DFT results

Zr in dilute solid solution in cubic BHf₄N₃ (space group Pm3̄m, cubic) was studied in r2SCAN, where its Zr solution enthalpy equals -0.54 eV, its ΔH_sol(Zr) at saturation equals 0.01 eV and its ΔV per Zr atom equals 1.1 Å³.

A dilute Zr solute in Hf5CN4 (space group R-3m) was studied in r2SCAN, where its Zr solution enthalpy equals -2.29 eV, its ΔH_sol(Zr) at saturation equals 0.00 eV and its ΔV per Zr atom equals 0.9 Å³.

Zr in dilute solid solution in orthorhombic CNb₂ (space group Pnma, orthorhombic) was studied in r2SCAN, where its Zr solution enthalpy equals -0.19 eV, its ΔH_sol(Zr) at saturation equals 0.42 eV and its ΔV per Zr atom equals 3.8 Å³.

Within r2SCAN, Zr in dilute solid solution in monoclinic CN₂Ti₈ (space group C2/m, monoclinic) is found to have a Zr solution enthalpy of -0.07 eV, a ΔH_sol(Zr) at saturation of -0.05 eV and a ΔV per Zr atom of 5.1 Å³.

Zr in dilute solid solution in tetragonal CN₂Ti₆ (space group P4₂/mnm, tetragonal) was studied in r2SCAN, where its Zr solution enthalpy equals 0.48 eV, its ΔH_sol(Zr) at saturation equals 0.54 eV and its ΔV per Zr atom equals 6.2 Å³.

Within r2SCAN, Zr in dilute solid solution in orthorhombic N₃ScTi₂ (space group Immm, orthorhombic) is found to have a Zr solution enthalpy of -2.64 eV, a ΔH_sol(Zr) at saturation of 0.59 eV and a ΔV per Zr atom of 6.0 Å³.

Within r2SCAN, Zr in dilute solid solution in hexagonal Sc₃Si₅ (space group P6̄2m, hexagonal) is found to have a Zr solution enthalpy of -1.67 eV, a ΔH_sol(Zr) at saturation of 0.30 eV and a ΔV per Zr atom of -1.1 Å³.

Zr in dilute solid solution in AlC₃Ta₄ MAX phase was studied in r2SCAN, where its Zr solution enthalpy equals -1.88 eV, its ΔH_sol(Zr) at saturation equals -0.05 eV and its ΔV per Zr atom equals 2.4 Å³.

Within r2SCAN, Zr in dilute solid solution in η-Hf₃N₂ is found to have a Zr solution enthalpy of -0.40 eV, a ΔH_sol(Zr) at saturation of -0.01 eV and a ΔV per Zr atom of 0.9 Å³.